Computed values

wurtzite AlN with Y on 41.7% of the cation sites, stress-free, one quasi-random Al28Y20N48 cell, uniform polarization reversal through the layered hexagonal structure | DFT (LDA) (remark: the same calculation in r2SCAN+rVV10 missed its lab check; real films switch at far lower fields) | ideal coercive field from the steepest point of the switching energy profile, forward 12.8 MV/cm | intrinsic coercive field for backward switching, from the steepest slope of the energy path 15.8 MV/cm